Calculated properties

At the PET-OMat-S (machine-learned potential) level, Ge4 Nb1 Si4 V1 W2 in Pmmm ((1+1) SL) shows an E_f of -0.20 eV per atom.
According to rSCAN, Fe6 Ni1 Pt1 in P4/mmm ((1+1) SL) (remark: doubtful: it includes the strain energy of another functional's geometry) has an E_f of -0.09 eV per atom.
According to PET-OMat-S (machine-learned potential), ordered PdSi0.5Ge0.5 in Pmc21 ((1+1) SL) has an E_f of -0.47 eV per atom.
According to LDA, cubic perovskite caesium cadmium fluoride in Pm-3m has an E_f of -2.59 eV per atom.
At the SevenNet-0 (machine-learned potential) level, La4Sb2F4BrCl in Pmm2 (1 + 1 superlattice) shows an E_f of -2.65 eV per atom.
According to SevenNet-0 (machine-learned potential), Ge1 Si1 Te2 Th2 in P4/mmm ((1+1) SL) has an E_f of -0.97 eV per atom.
According to PBEsol, Cu1 Li1 Sb1 in P63mc has an E_f of -0.28 eV per atom.
According to PBEsol, MnCoPdNi in Pmmm has an E_f of 0.01 eV per atom.
At the PBE level, Ca2 Mg1 Si2 Sr1 in P21/c ((2+2) SL) shows an E_f of -0.38 eV per atom.
According to PET-OMAD-S (machine-learned potential), Bi1 Ca2 in I4/mmm has an E_f of -0.81 eV per atom.
At the LDA level, a two-dimensional (2D) nanosheet of vanadium(IV) sulfide (remark: doubtful: it includes the strain energy of another functional's geometry) shows an E_f of -1.01 eV per atom.
According to SevenNet-0 (machine-learned potential), Cd2 S2 Te1 Zn1 in Imm2 has an E_f of -0.58 eV per atom.
At the PBE level, LaGaO3 in Pm-3m (remark: doubtful: it includes the strain energy of another functional's geometry) shows an E_f of -2.55 eV per atom.
According to PET-OMat-S (machine-learned potential), Ba4TeSe3 in Pm-3m has an E_f of -1.96 eV per atom.
According to MACE-MPA-0 (machine-learned potential), Cu2 Mg1 Si1 in P63/mmc has an E_f of -0.04 eV per atom.
According to PBEsol, Al1 As1 In1 Sb1 in R3m has an E_f of -0.18 eV per atom.
At the revTPSS level, Al1 Br1 In1 P1 in Pm ((4+4) SL) (remark: doubtful: it includes the strain energy of another functional's geometry) shows an E_f of -0.23 eV per atom.
At the PBE level, Cd3ZnS2Se2 in Pm shows an E_f of -0.64 eV per atom.
At the PBE level, Ag1 Cu1 F4 Li2 in P-3m1 ((2+2) SL) shows an E_f of -2.02 eV per atom.
At the PBEsol level, PtAu in P-6m2 shows an E_f of 0.05 eV per atom.
According to LAK, Cs1 Lu1 S2 in R-3m has an E_f of -2.12 eV per atom.
At the PBE level, Al2SbAs in P-4m2 (1 + 1 superlattice) shows an E_f of -0.29 eV per atom.
At the PBEsol level, I1 P1 Zn2 in R3m shows an E_f of -0.33 eV per atom.
At the PBE level, Cu3 N1 Rh1 in Pm-3m shows an E_f of 0.34 eV per atom.